Computed values

Compound; Space group; Case; Functional; Remark; Result; measured
MnRhCoGe; F-43m; +2% strain applied along the [111] axis; DFT-LDA; -; "density of states within about 0.2 eV of the Fermi level 0.379 states/eV per atom; mean Fermi velocity 4.622 10⁵ m/s; spin polarisation near the Fermi level 36.12 %; largest spin moment on one atom 3.270 μB; magnetocrystalline anisotropy (positive for an easy axis) 0.022 meV/atom; magnetocrystalline anisotropy per volume (positive for an easy axis) 0.283 MJ/m³"; -
Co7Ni3; C2/m; -; DFT-LDA; -; net moment 1.3 μB per atom; -
InSb4Te7; P-3m1; +0.8% (0001) biaxial strain; r2SCAN+D3(BJ); -; strain normal to the (0001) plane -0.943 %; -
Cu4Ag3Sn3; P3m1; -; DFT-LDA; doubtful: it includes the strain energy of another functional's geometry; energy of formation 0.2 eV per atom; -
LiCaLuF6; P3; +1.6% strain applied along the [1-100] axis; r²SCAN; -; volume 11 Å³ per atom; -
Pt5NiPdSi2; I-4m2; under biaxial strain of +1% in the (001) plane, other dimensions fixed; GGA-PBEsol; -; "density of states within about 0.2 eV of the Fermi level 0.689 states/eV per atom; energy relative to the unstrained cell 4.319 meV/atom; mean in-plane stress, positive in tension 4.265 GPa"; -
MgMn5Se6; P-62m; -; PBEsol+SOC; -; net moment 2.1 μB per atom; -
ordered Ba0.25Sr0.5Ca0.25S; Cmmm; under biaxial strain of -3% in the (001) plane, other dimensions fixed; GGA-PBEsol; -; "hole mass (harmonic mean over directions) 0.485 m_e; energy relative to the unstrained cell 21.74 meV/atom; mean in-plane stress, positive in tension -4.428 GPa"; -
ZrAgAl; P-62m; -; GGA-PBEsol; -; energy of formation -0.3 eV per atom; -
CuAl; P-6m2; -; r²SCAN; -; "density 4.853 g/cm³; mean distance to the nearest neighbour 2.501 Å; lattice constant a 3.675 Å; lattice constant c 2.648 Å; shortest distance from Cu to another atom 2.501 Å"; CuAl (body-centered orthorhombic): density 5.13 g/cm³
ZnGa3AsTe4; P1; cell parameters taken from ZnIn3AsTe4; r²SCAN; -; "mean distance to the nearest neighbour 2.609 Å; mean distance from the Ga site to its 4 nearest neighbours 2.675 Å"; -
Sc4IrAg2Zn; R-3m; -; PET-OMAD-S (machine-learned potential); -; "shear modulus (Hill average) 39.80 GPa; Young's modulus (Hill average) 105.5 GPa; elastic constant C11 164.5 GPa; elastic constant C12 75.66 GPa; elastic constant C13 60.03 GPa; elastic constant C33 189.2 GPa"; -
simple cubic Si; -; starting from the Pm-3m structure; DFT-LDA; -; density of states within about 0.4 eV of the Fermi level 0.428 states/eV per atom; -
V4NiGaC2; P-6m2; -; DFT-LDA; -; density of states within about 0.2 eV of the Fermi level 0.638 states/eV per atom; -
BeAs2; C2/c; at 4 gigapascals; r²SCAN; doubtful; mean electron mass 0.38 electron masses; -
PtMoO4; P-1; -; GGA-PBEsol; -; energy of formation -1.3 eV per atom; -
Ga2B4N5P; P3m1; -; rev-vdW-DF2; doubtful; density of states within about 0.4 eV of the Fermi level 0.225 states/eV per atom; -
Ga5N2As2Sb; Cm; -; r2SCAN-L; -; density of states within about 0.2 eV of the Fermi level 0.092 states/eV per atom; -
LaPt2Al2; P4/nmm; -; MS-B86bl; -; volume 19 Å³ per atom; -
delafossite CuInO2; R-3m; -; GGA-PBEsol; doubtful; hole mass (harmonic mean over directions) 3.409 m_e; -
KTlInTiCl6; R3; -1% (11-20) biaxial strain; HSE; -; theoretical band gap 2.6 eV; -
Ni3CuAl2; P3m1; -2.4% (11-20) biaxial strain; HISS; -; theoretical band gap 0.0 eV; -
NpIr2; R-3m; -; r²SCAN; -; net moment 0.0 μB per atom; -
Mn2Fe3Co2; Cm; -; MEAM (force field); "doubtful: this method may have relaxed the cell to another structure than the given one; without LO-TO splitting"; top optical phonon 286 cm⁻¹; -